Within DFT-r2SCAN, intermetallic NiW (space group P4/mmm) is found to have a ΔHf of 0.1 eV per atom.

ScSbSe2Te (space group R3m) was studied in DFT-PBE (remark: doubtful: it includes the strain energy of another functional's geometry), where its ΔHf equals -0.8 eV per atom.

Al3NP2 (space group P3m1) was studied in MACE-MPA-0+D3(BJ) (machine-learned potential), where its ΔHf equals -0.6 eV per atom.

Within PBE+D3, Cd5STe4 (space group R3m) (remark: doubtful: it includes the strain energy of another functional's geometry) is found to have a ΔHf of -0.4 eV per atom.

HfSnS2Se2 (space group Cm) was studied in DFT-PBEsol, where its ΔHf equals -0.9 eV per atom.

Within DFT-PBEsol, intermetallic RuCoNi3Al5 (space group Amm2) (remark: doubtful: it includes the strain energy of another functional's geometry) is found to have a ΔHf of -0.6 eV per atom.

Within PBE+D3, the indium gallium oxide InGaO3 (space group R-3) (remark: doubtful: it includes the strain energy of another functional's geometry) is found to have a ΔHf of -1.7 eV per atom.

the sodium silver aluminum oxide NaAg2Al3O6 (space group C2/m) was studied in r2SCAN+D4, where its ΔHf equals -2.3 eV per atom.

Within DFT-PBEsol, the yttrium scandium aluminum nitride YSc2AlN4 (space group P1) is found to have a ΔHf of -1.7 eV per atom.

Lu3ScGa2Al2O12 (space group R3) was studied in DFT-r2SCAN, where its ΔHf equals -3.2 eV per atom.

Within MACE-MPA-0 (machine-learned potential), ZrSi3O8 (space group P2/m) is found to have a ΔHf of -2.8 eV per atom.

Al6As3SbP2 (space group Cm) was studied in MACE-MPA-0+D3(BJ) (machine-learned potential), where its ΔHf equals -0.4 eV per atom.